Computed values

C20H20N2O8Zn (space group P-1) | r2SCAN+rVV10 | zz component of the N electric-field-gradient tensor in its principal axis system: -7.39 ×10²¹ V/m² | N-site field-gradient asymmetry parameter: 0.26 | unsigned quadrupole coupling constant (QCC) of N: 3.65 MHz | highest NQR transition frequency for N: 2.97 MHz | zz component of the Zn electric-field-gradient tensor in its principal axis system: -2.56 ×10²¹ V/m² | Zn-site field-gradient asymmetry parameter: 0.63
Pb3Eu (space group Pm-3m, No. 221) | DFT (r2SCAN) | zz component of the Pb electric-field-gradient tensor in its principal axis system: 31.9 ×10²¹ V/m² | Pb-site field-gradient asymmetry parameter: 0.03
SnRhNi (space group P4/nmm, No. 129) | DFT (r2SCAN) | zz component of the Sn electric-field-gradient tensor in its principal axis system: -4.25 ×10²¹ V/m² | Sn-site field-gradient asymmetry parameter: 0.00
ZnCs2Se2 (space group Ibam, No. 72) | r2SCAN+rVV10 | zz component of the Cs electric-field-gradient tensor in its principal axis system: -4.82 ×10²¹ V/m² | Cs-site field-gradient asymmetry parameter: 0.61 | unsigned quadrupole coupling constant (QCC) of Cs: 0.400 MHz | highest NQR transition frequency for Cs: 0.082 MHz | zz component of the Zn electric-field-gradient tensor in its principal axis system: -1.41 ×10²¹ V/m² | Zn-site field-gradient asymmetry parameter: 0.56
ZrY3K3S8 (space group R-3m, No. 166) | r2SCAN+rVV10 | zz component of the Zr electric-field-gradient tensor in its principal axis system: 1.09 ×10²¹ V/m² | Zr-site field-gradient asymmetry parameter: 0.00 | unsigned quadrupole coupling constant (QCC) of Zr: 4.65 MHz | highest NQR transition frequency for Zr: 1.39 MHz
ScZr3C2S2 (space group P3m1) | DFT (r2SCAN) | zz component of the Sc electric-field-gradient tensor in its principal axis system: 0.29 ×10²¹ V/m² | Sc-site field-gradient asymmetry parameter: 0.00 | unsigned quadrupole coupling constant (QCC) of Sc: 1.57 MHz | highest NQR transition frequency for Sc: 0.336 MHz
ZnPdEu2 (space group Pmc2_1, No. 26) | DFT (r2SCAN) | zz component of the Pd electric-field-gradient tensor in its principal axis system: 5.83 ×10²¹ V/m² | Pd-site field-gradient asymmetry parameter: 0.83 | unsigned quadrupole coupling constant (QCC) of Pd: 93.0 MHz | highest NQR transition frequency for Pd: 25.3 MHz | zz component of the Zn electric-field-gradient tensor in its principal axis system: 4.48 ×10²¹ V/m² | Zn-site field-gradient asymmetry parameter: 0.76
ZnNaRb2F6 (space group Fm-3m, No. 225) | DFT (r2SCAN) | zz component of the Rb electric-field-gradient tensor in its principal axis system: 0.00 ×10²¹ V/m² | zz component of the Na electric-field-gradient tensor in its principal axis system: 0.00 ×10²¹ V/m² | zz component of the Zn electric-field-gradient tensor in its principal axis system: 0.00 ×10²¹ V/m² | zz component of the F electric-field-gradient tensor in its principal axis system: 12.8 ×10²¹ V/m² | F-site field-gradient asymmetry parameter: 0.00
Pt4Sr3Ge2 (space group C2/m, No. 12) | DFT (r2SCAN) | zz component of the Ge electric-field-gradient tensor in its principal axis system: 7.53 ×10²¹ V/m² | Ge-site field-gradient asymmetry parameter: 0.10 | unsigned quadrupole coupling constant (QCC) of Ge: 35.7 MHz | highest NQR transition frequency for Ge: 5.95 MHz
FrY2F7 (space group Cmmm) | DFT (r2SCAN) | zz component of the Fr electric-field-gradient tensor in its principal axis system: -22.7 ×10²¹ V/m² | Fr-site field-gradient asymmetry parameter: 0.80 | zz component of the Y electric-field-gradient tensor in its principal axis system: -3.50 ×10²¹ V/m² | Y-site field-gradient asymmetry parameter: 0.84
Au2AgCa3 (space group Cmmm, No. 65) | DFT (r2SCAN) | zz component of the Ag electric-field-gradient tensor in its principal axis system: -1.17 ×10²¹ V/m² | Ag-site field-gradient asymmetry parameter: 0.52
SnCoLa2O6 (space group C2/m, No. 12) | r2SCAN+U | zz component of the La electric-field-gradient tensor in its principal axis system: -14.5 ×10²¹ V/m² | La-site field-gradient asymmetry parameter: 0.72 | unsigned quadrupole coupling constant (QCC) of La: 72.2 MHz | highest NQR transition frequency for La: 14.6 MHz | zz component of the Co electric-field-gradient tensor in its principal axis system: 9.68 ×10²¹ V/m² | Co-site field-gradient asymmetry parameter: 0.53
Zn2Pd8P (space group P4/mmm, No. 123) | DFT (r2SCAN) | zz component of the Zn electric-field-gradient tensor in its principal axis system: 0.04 ×10²¹ V/m² | Zn-site field-gradient asymmetry parameter: 0.00 | unsigned quadrupole coupling constant (QCC) of Zn: 0.133 MHz | highest NQR transition frequency for Zn: 0.040 MHz | zz component of the P electric-field-gradient tensor in its principal axis system: 0.62 ×10²¹ V/m² | P-site field-gradient asymmetry parameter: 0.00
Ni3NbMg2Sb3 (space group Cc, No. 9) | DFT (r2SCAN) | zz component of the Nb electric-field-gradient tensor in its principal axis system: -1.56 ×10²¹ V/m² | Nb-site field-gradient asymmetry parameter: 0.66 | unsigned quadrupole coupling constant (QCC) of Nb: 12.0 MHz | highest NQR transition frequency for Nb: 1.94 MHz
ZnMoTiHf (space group P4mm, No. 99) | DFT (r2SCAN) | zz component of the Zn electric-field-gradient tensor in its principal axis system: -2.61 ×10²¹ V/m² | Zn-site field-gradient asymmetry parameter: 0.00 | unsigned quadrupole coupling constant (QCC) of Zn: 7.71 MHz | highest NQR transition frequency for Zn: 2.31 MHz
La3BiN (space group Pm-3m) | r2SCAN+rVV10 | zz component of the La electric-field-gradient tensor in its principal axis system: -31.2 ×10²¹ V/m² | La-site field-gradient asymmetry parameter: 0.00 | unsigned quadrupole coupling constant (QCC) of La: 155 MHz | highest NQR transition frequency for La: 33.3 MHz | zz component of the Bi electric-field-gradient tensor in its principal axis system: 0.00 ×10²¹ V/m² | zz component of the N electric-field-gradient tensor in its principal axis system: 0.00 ×10²¹ V/m²
Zn2Rh4MnZr (space group P4/mmm, No. 123) | DFT (r2SCAN) | zz component of the Zr electric-field-gradient tensor in its principal axis system: -0.16 ×10²¹ V/m² | Zr-site field-gradient asymmetry parameter: 0.04 | unsigned quadrupole coupling constant (QCC) of Zr: 0.688 MHz | highest NQR transition frequency for Zr: 0.206 MHz | zz component of the Mn electric-field-gradient tensor in its principal axis system: -0.49 ×10²¹ V/m² | Mn-site field-gradient asymmetry parameter: 0.88
MnRh2Te4 (space group Fd-3m) | r2SCAN+rVV10 | zz component of the Mn electric-field-gradient tensor in its principal axis system: 0.00 ×10²¹ V/m² | zz component of the Rh electric-field-gradient tensor in its principal axis system: -3.85 ×10²¹ V/m² | Rh-site field-gradient asymmetry parameter: 0.00 | zz component of the Te electric-field-gradient tensor in its principal axis system: -1.85 ×10²¹ V/m² | Te-site field-gradient asymmetry parameter: 0.00
C16H10AuN6NaS6 (space group P2_1/c, No. 14) | r2SCAN+rVV10 | zz component of the Na electric-field-gradient tensor in its principal axis system: -0.70 ×10²¹ V/m² | Na-site field-gradient asymmetry parameter: 0.51 | unsigned quadrupole coupling constant (QCC) of Na: 1.77 MHz | highest NQR transition frequency for Na: 0.922 MHz
CaTl3Na3I8 (space group R-3m, No. 166) | r2SCAN+rVV10 | zz component of the Na electric-field-gradient tensor in its principal axis system: 0.062 ×10²¹ V/m² | Na-site field-gradient asymmetry parameter: 0.13 | unsigned quadrupole coupling constant (QCC) of Na: 0.157 MHz | highest NQR transition frequency for Na: 0.079 MHz | zz component of the Tl electric-field-gradient tensor in its principal axis system: -4.21 ×10²¹ V/m² | Tl-site field-gradient asymmetry parameter: 0.23
CrPdTeO6 (space group P4_2nm, No. 102) | DFT (r2SCAN) | zz component of the Cr electric-field-gradient tensor in its principal axis system: 2.13 ×10²¹ V/m² | Cr-site field-gradient asymmetry parameter: 0.78 | unsigned quadrupole coupling constant (QCC) of Cr: 7.74 MHz | highest NQR transition frequency for Cr: 4.25 MHz | zz component of the Te electric-field-gradient tensor in its principal axis system: 6.62 ×10²¹ V/m² | Te-site field-gradient asymmetry parameter: 0.43
C12H16N4Na (space group C2/c, No. 15) | r2SCAN+rVV10 | zz component of the Na electric-field-gradient tensor in its principal axis system: 2.32 ×10²¹ V/m² | Na-site field-gradient asymmetry parameter: 0.06 | unsigned quadrupole coupling constant (QCC) of Na: 5.84 MHz | highest NQR transition frequency for Na: 2.92 MHz
MnCu2K2Cl6 (space group C2/m, No. 12) | r2SCAN+U+rVV10 | zz component of the K electric-field-gradient tensor in its principal axis system: -0.62 ×10²¹ V/m² | K-site field-gradient asymmetry parameter: 0.26 | unsigned quadrupole coupling constant (QCC) of K: 0.900 MHz | highest NQR transition frequency for K: 0.455 MHz | zz component of the Cu electric-field-gradient tensor in its principal axis system: 11.7 ×10²¹ V/m² | Cu-site field-gradient asymmetry parameter: 0.02
Ba2Ir2Sn (space group C2/c) | DFT (r2SCAN) | zz component of the Ba electric-field-gradient tensor in its principal axis system: 17.4 ×10²¹ V/m² | Ba-site field-gradient asymmetry parameter: 0.96 | unsigned quadrupole coupling constant (QCC) of Ba: 99.3 MHz | highest NQR transition frequency for Ba: 56.8 MHz | zz component of the Sn electric-field-gradient tensor in its principal axis system: -12.6 ×10²¹ V/m² | Sn-site field-gradient asymmetry parameter: 0.08